Simulation summary

Compound; Symmetry; Case; Theory; Remark; Result
Sr5CaO6; C2/m, #12; neutral vacant Ca site, Ca-rich; r2SCAN; -; "formation energy before relaxation 9.96 eV; change in total magnetic moment 2 μB"
rhombohedral antimony; R-3m, #166; neutral monovacancy, Sb-rich; r2SCAN+rVV10; -; formation energy before relaxation 1.66 eV
β′-Mg9Si5; -; neutral vacant Mg site, site 6h at 0.35 0.07 0.25, Mg-rich; r2SCAN; -; "formation energy before relaxation 1.59 eV; change in total magnetic moment 0.0 μB"
AgBS2; R3c, #161; neutral vacant Ag site, Ag-rich; r2SCAN; -; formation energy before relaxation 1.09 eV
Heusler Co2FeSi; -; neutral vacant Co site, Co-rich; r2SCAN; -; "formation energy before relaxation 1.42 eV; change in total magnetic moment -2.7 μB"
NiAs-type titanium monoselenide; P6_3/mmc, #194; neutral vacant Ti site, Ti-rich; r2SCAN; Another defect let the crystal relax to a form that is 12 meV per atom lower, so the crystal is unstable at 0 K, and these numbers are for the undistorted form; "formation energy before relaxation 0.78 eV; change in total magnetic moment 1 μB"
CdGaAsS; R3m, #160; neutral vacant Cd site, Cd-rich; r2SCAN; -; "formation energy before relaxation 3.54 eV; change in total magnetic moment 0.0 μB"
ε-ditungsten carbide; -; neutral vacant C site, site 2d at 1/3 2/3 0.5, C-rich; r2SCAN; -; "formation energy before relaxation 0.42 eV; change in total magnetic moment 0.0 μB"
two-layer pseudowollastonite (calcium metasilicate); -; neutral vacant O site, site 8f at 0.11 0.31 0.75, O-rich; r2SCAN; -; "formation energy before relaxation 6.56 eV; change in total magnetic moment 0.0 μB"
PdS2O7 (palladium(II) disulfate); P2_1/c, #14; neutral vacant S site, site 4e at 0.28 0.69 0.58, S-rich; r2SCAN; -; "formation energy before relaxation 12.42 eV; change in total magnetic moment 0.0 μB"
HfFeSi; Pnma, #62; neutral vacant Fe site, Fe-rich; r2SCAN; -; "formation energy before relaxation 2.17 eV; change in total magnetic moment -2.2 μB"
orthorhombic SrCuO2; -; neutral vacant O site, site 4c at 0 0.56 0.25, O-rich; r2SCAN; -; "formation energy before relaxation 3.20 eV; change in total magnetic moment 0.0 μB"
Ag2GaAlO4; P-3m1; neutral O vacancy, site 2d at 1/3 2/3 0.08, O-rich; r2SCAN; -; "formation energy before relaxation 4.55 eV; change in total magnetic moment 0.0 μB"
Bi3Te2S; P-3m1, #164; neutral vacant Te site, site 2c at 0 0 0.35, Te-rich; r2SCAN+rVV10; -; "formation energy before relaxation 1.98 eV; change in total magnetic moment 0.0 μB"
BaInAlTe4; P4/nbm; neutral In vacancy, In-rich; r2SCAN+rVV10; -; formation energy before relaxation 4.08 eV
Na2Se2 (sodium diselenide); P6_3/mmc, #194; neutral vacant Na site, site 2c at 1/3 2/3 0.25, Na-rich; r2SCAN+rVV10; -; formation energy before relaxation 2.79 eV